compound & symmetry & system & theory & remark & result & lab value \\
\hline
chalcopyrite cadmium tin diarsenide & I-42d & - & PBE & - & shear modulus (Hill average) 22.12 GPa; Young's modulus (Hill average) 57.33 GPa; elastic constant C11 67.18 GPa; elastic constant C12 37.08 GPa; elastic constant C13 36.81 GPa; elastic constant C33 65.71 GPa & Young's modulus 75 GPa \\
tetragonal Pt-Co-Al compound PtCoAl₄ & P4/mmm & - & r²SCAN & - & volume 16 Å³ per atom & - \\
Hf2ZrSiO8 & Cm & - & PBE & doubtful & hole mass (harmonic mean over directions) 3.443 m_e & - \\
Hf2V & P-6m2 & - & r²SCAN & doubtful: it includes the strain energy of another functional's geometry & formation energy 0.2 eV per atom & - \\
trigonal Ti₂VS₄Se₂ & P3m1 & - & HSE06 & - & net magnetic moment 0.1 μB per atom & - \\
tetragonal Mg-Li-Pd-In compound Mg₂LiPd₃In₂ & P-4m2 & - & r2SCAN+rVV10 & - & density of states at the Fermi level 0.319 states/eV per atom & - \\
AlB2N2P & P3m1 & - & PET-OMAD-S (machine-learned potential) & - & bulk modulus 208 GPa & - \\
rhombohedral indium gallium oxide (InGaO₃) & R-3 & - & HSE06+D3(BJ) & - & calculated band gap 3.5 eV & InGaO3 (β-Ga2O3 type, C2/m): band gap 3.3 eV (approximate) \\
Er4PrNi3Al12 & R-3m & - & PBE & - & lattice constant a 6.159 Å; lattice constant c 34.20 Å & - \\
ZrMoSiGe & P4/mmm & - & PET-OMAD-S (machine-learned potential) & - & volume 16 Å³ per atom & - \\
tetragonal silicon(IV) oxide (SiO₂) & I4₁/amd & under an applied pressure of 8 GPa & PBE+D3(BJ) & - & enthalpy relative to the Ibam structure -404.8 meV/atom & - \\
hexagonal sodium ruthenium silicide (NaRu₃Si₂) & P6/mmm & - & SevenNet-l3i5 (machine-learned potential) & - & volume 16 Å³ per atom & - \\
rhombohedral lithium hexafluorobismuthate (LiBiF₆) & R-3 & - & PBE0@PBE & - & calculated smallest direct gap 5.842 eV & - \\
orthorhombic cobalt nickel silicide (CoNi₂Si₆) & Immm & - & PBEsol & - & density of states within about 0.2 eV of the Fermi level 0.135 states/eV per atom & - \\
rhombohedral Bi₃Sb₂Te₅ & R-3m & uniaxial ε_[0001] = +2%, ε_⊥ = 0 & PBEsol & - & density of states within about 0.2 eV of the Fermi level 0.586 states/eV per atom; energy relative to the unstrained cell 2.056 meV/atom; uniaxial stress, positive in tension 0.933 GPa & - \\
orthorhombic hafnium titanium nitride (Hf₂TiN₃) & Immm & ε_biax = +1.6% in the (001) plane & PBEsol & - & density of states within about 0.2 eV of the Fermi level 0.388 states/eV per atom & - \\
monoclinic BST 50/50 (BaSrTi₂O₆) & Cm & +4.5% biaxial strain in (001), no Poisson relaxation & r²SCAN & - & lowest optical phonon at the zone centre (negative if imaginary) 45.48 cm⁻¹; mean electronic relative permittivity 4.816; long-wavelength refractive index (mean over directions) 2.195 & Ba0.5Sr0.5TiO3 (alloy, Pm-3m): electronic permittivity 5.72 (298 K, square of refractive index, film deposited at 40% OMR, refractive index squared), refractive index 2.37 (film, at 600 nm, 298 K) \\
body-centered cubic wolfram & - & - & PBEsol & - & density 19.45 g/cm³; mean distance to the nearest neighbour 2.732 Å; lattice constant a 3.154 Å; mean distance from the W site to its 8 nearest neighbours 2.732 Å & density 19.35 g/cm³ (bcc, 298 K, uncertain), a = 3.165 Å (bcc, hydrogen annealed at 1400 C) \\
Sn₃S₄Se₂ & - & sheet, uniaxial strain ε_yy = +1.5%, y in-plane and ⊥ shortest lattice vector & PBEsol & - & calculated band gap 0.9 eV & - \\
orthorhombic Sc₃CoB₂C₂ & Imm2 & ε_biax = +1% in the (010) plane & PET-OMat-S (machine-learned potential) & - & volume 12 Å³ per atom & - \\
tetragonal strontium ruthenium tantalum oxide (Sr₂RuTaO₆) & P4/mmm & - & MACE-MPA-0 (machine-learned potential) & without LO-TO splitting & highest zone-center phonon frequency 657 cm⁻¹ & - \\
cubic ordered Ga₀.₂₅Al₀.₇₅N & P-43m & - & revPBE & - & volume 11 Å³ per atom & - \\
orthorhombic silver copper mercury iodide (AgCuHgI₄) & P222 & ε_biax = -1% in the (001) plane & PET-MAD-S 1.6 (machine-learned potential) & - & volume 36 Å³ per atom & - \\
cubic Fe-Zn compound FeZn & Pm-3m & - & PET-OMat-S (machine-learned potential) & doubtful: the cell is unstable against strain in DFT & elastic constant C11 59.96 GPa; elastic constant C12 126.5 GPa; elastic constant C44 100.4 GPa & - \\